DFT results

Q: What does r2SCAN give for the (100) surface of VP2 [C2/m] (ending in P over P and V)?
A: The displacement of surface phosphorus atoms away from the middle of the slab is -0.12 angstrom.